Computed values

1. Ti2NbSi (Cmcm, no. 63): DFT (r2SCAN) DOS at EF 0.66 per eV per atom
2. SmGdO2Se (P3m1, no. 156): DFT (r2SCAN) me* (∥ ab) 0.72 mₑ, electron effective mass along [001] 0.93 mₑ
3. Ba3Au2In4 (C2/m, no. 12): DFT (r2SCAN) wavelength at the reflectance minimum 460 nm, reflectance at the dip 46 %
4. Mo4(P4O13)(PO4)(P2O7) (P-1): r²SCAN+U net magnetization 0.0 μ_B/atom
5. NiAs-type ScTe (P63/mmc): r²SCAN+rVV10 real part of the dielectric function at 633 nm 0.57, imaginary part of the dielectric function at 633 nm 4.5
6. Y4Rh2Ga (R-3m, no. 166): DFT (r2SCAN) Y 4d partial density of states at the Fermi level per eV per Y atom 0.54, Rh 4d partial density of states at the Fermi level per eV per Rh atom 0.28, Ga 4s partial density of states at the Fermi level per eV per Ga atom 0.059, Ga 4p partial density of states at the Fermi level per eV per Ga atom 0.53
7. Y3RhGe3 (C2/m): DFT (r2SCAN) number of 4p electrons per germanium atom in filled states 3.0, occupied Ge 4p band center relative to the Fermi level -2.76 eV
8. C17H12N2O3 (Cc, no. 9): r²SCAN+rVV10 me* (18° from [10−1]) 1.1 mₑ, effective mass of electrons at an angle of 34° to the normal of the ab plane 1.8 mₑ, electron effective mass along b 3.1 mₑ